Within revPBE+D3(BJ), the (100) surface plane of HInO₂ [Pmn2₁] (9.8 Å film) (remark: doubtful: it includes the strain energy of another functional's geometry) is found to have a surface energy per unit area of 1.48 J/m^2.
Within DFT-HSE06, SrPbHfTiO₆ [Pmm2] (remark: doubtful: it includes the strain energy of another functional's geometry) is found to have an alloy formation enthalpy from the P4mm parent compounds Pb₂HfTiO₆ and Sr₂HfTiO₆ of 2.852 meV/atom.
Bi replacing Mn (BiMn) in manganese chromium sulfide (MnCr₂S₄) [I4₁/amd] (1 in 4) was studied in DFT (LDA) (remark: doubtful: the moment doesn't fit the electron count, so bands are partly filled on this k-mesh), where its total magnetization of the cell equals 34.47 μ_B and its largest single-site spin moment (m_max) equals 3.598 μ_B.
The (110) surface plane of hafnium tin sulfide (HfSnS₄) [Imma] (7.7 Å film) was studied in DFT-PBEsol, where its ionisation energy equals 6.18 eV.
tungsten molybdenum silicide (WMo₂Si₆) [Immm] was studied in MACE-MPA-0 (machine-learned potential), where its ΔH_f equals -0.46 eV/atom.
Within DFT (LDA), the (110) surface plane of GeSiO₄ [C222₁] (15.0 Å film) (remark: doubtful: it includes the strain energy of another functional's geometry) is found to have a surface energy per unit area of 1.06 J/m^2.
Within PBE+D3(BJ), a sheet of InOCl [Pmmn] (1 layer) (remark: doubtful) is found to have a harmonic average of the effective mass of holes over crystal directions of 1.345 m_e.
Within HSE06@PBE, GaAlBAs₃ [P3m1] is found to have a computed widest band gap in the vicinity of the Fermi level of 0.985 eV and a computed E_gap (HOMO-LUMO) of 0.985 eV.
Within DFT-PBEsol, the (110) surface of TaNiSi [F-43m] (6.0 Å film) is found to have a workfunction of 4.76 eV.
The (100) surface of Sr2HfZrO6 [I4/m] (11.5 Å film) was studied in DFT-PBEsol, where its mean NN distance equals 2.114 angstrom, its vertical distance between the film's topmost and bottommost nuclei equals 10.50 angstrom and its shortest interatomic distance equals 1.924 angstrom.
sodium indium oxide (NaInO₂) [R-3m] was studied in PET-OMat-S (machine-learned potential), where its volume per atom equals 12.9 A^3/atom.
Within DFT-PBE, titanium aluminum carbide (TiAlC₂) [R-3m] is found to have a DOS within ~0.4 eV of E_F of 0.423 states/eV per atom.
Within PBE+D3(BJ), As replacing Se (AsSe) in NbSSe [P-3m1] (1 in 8) is found to have a substitutional energy of 1.69 eV.
Within r2SCAN+rVV10, Co3Ir [Pm-3m] (remark: doubtful: it includes the strain energy of another functional's geometry) is found to have a ΔH_f of 0.04 eV/atom.
Within DFT-PBEsol, Pb replacing In (PbIn) (site 1 of 4) in indium aluminum antimonide (In₄AlSb₅) [Cm] (1 in 12) (remark: doubtful) is found to have a substitutional energy of 0.72 eV.
Within DFT-r2SCAN, the (001) surface plane of fcc Yb [Fm-3m] (16.1 Å film) is found to have a surface energy per unit area of 0.50 J/m^2.